Computed values

L10 FeNi
functional: LDA
average DOS within approximately ±0.2 eV of the Fermi level: 0.782 states/eV per atom
mean Fermi velocity ⟨vF⟩: 3.670 10⁵ m/s
degree of spin polarisation around EF: -5.05 %
maximum spin magnetic moment on a single atom: 2.301 μB
measured: Fe0.5Ni0.5 (alloy, Fm-3m): ordered moment = 2.54 μB (single crystal, for Fe, 300 K, disordered, neutron scattering)

TaVSe5 (space group I4mm), at 3 GPa
functional: PBEsol
average DOS within approximately ±0.2 eV of the Fermi level: 0.650 states/eV per atom
maximum spin magnetic moment on a single atom: 0.000 μB

Al₆TaTi (space group C2/m, No. 12), biaxial ε∥ = +2%, (001) plane
functional: optB88-vdW
average DOS within approximately ±0.2 eV of the Fermi level: 0.300 states/eV per atom

VReSe4 (space group P-6m2)
functional: PBE+D3(BJ)
average DOS within approximately ±0.2 eV of the Fermi level: 0.775 states/eV per atom
degree of spin polarisation around EF: -3.17 %
maximum spin magnetic moment on a single atom: 0.470 μB

AsSiTa (space group P4/nmm, No. 129), biaxial ε∥ = +1%, (001) plane
functional: PBE
average DOS within approximately ±0.2 eV of the Fermi level: 0.272 states/eV per atom

HfO₆RuSr₂ (space group P4/mmm, No. 123)
functional: PBE
average DOS within approximately ±0.2 eV of the Fermi level: 0.264 states/eV per atom

GaB3N2As2 (space group Cm)
functional: PBE+D3(BJ)
average DOS within approximately ±0.2 eV of the Fermi level: 0.143 states/eV per atom

monoclinic BaBiO3 (space group C2/m), +1.2% biaxial strain in the (010) plane
functional: PBEsol
average DOS within approximately ±0.2 eV of the Fermi level: 0.036 states/eV per atom
ΔE vs. the undeformed cell: 2.819 meV atom⁻¹
average in-plane normal stress (+ tensile, − compressive): 2.473 GPa

C₄MoSi₃ (space group P3m1, No. 156), [112̄0], [11̄00] shear strain component = +6.75%
functional: TPSS
average DOS within approximately ±0.2 eV of the Fermi level: 0.295 states/eV per atom

CMoW (space group P3m1, No. 156), -4.5% [11̄00] uniaxial strain
functional: WC
average DOS within approximately ±0.2 eV of the Fermi level: 0.505 states/eV per atom
mean Fermi velocity ⟨vF⟩: 6.490 10⁵ m/s
ΔE vs. the undeformed cell: 34.34 meV atom⁻¹
σ (uniaxial, tension positive): -18.56 GPa

Hf₂N₄TiV (space group Cmmm, No. 65), biaxial ε∥ = +2%, (001) plane
functional: SCAN
remark: doubtful
average DOS within approximately ±0.2 eV of the Fermi level: 0.295 states/eV per atom
degree of spin polarisation around EF: -40.58 %
maximum spin magnetic moment on a single atom: 2.138 μB
ΔE vs. the undeformed cell: 14.95 meV atom⁻¹
average in-plane normal stress (+ tensile, − compressive): 11.04 GPa

S₄SiZr (space group Cmmm, No. 65)
functional: PW91
average DOS within approximately ±0.2 eV of the Fermi level: 0.132 states/eV per atom